Calculated properties

When substitutional La on the Hf site complexed with substitutional Ta on the Hf site in monoclinic HfO$_2$ (charge +1, spin 1/2, about C1 symmetry, nucleus: Hf with 7 O at 2.03 to 2.28 Å, 3.89 Å from the atom with the most spin) is calculated with hybrid DFT (HSE06) (remark: the isotropic part lacks core polarization), the hafnium-177 hyperfine interaction tensor eigenvalue closest to zero is -0.18 MHz, the principal component of A(¹⁷⁷Hf) with the second-largest magnitude is -0.28 MHz and the hafnium-177 hyperfine interaction tensor eigenvalue farthest from zero is 8.38 MHz.